With HSEsol, we obtain for a (100) slab of Cs<sub>2</sub>TeCl<sub>4</sub>Br<sub>2</sub> (No. 139) (3.8 Å film) a theoretical bandgap energy of 3.53 eV.
Calculations on a (110) slab of beta-wolfram (8.0 Å film) with DFT-HSE06 yield a theoretical bandgap energy of 0.00 eV. Measurements on bulk W (β, Pm-3n) find a band gap of 0 eV (a metal, no gap).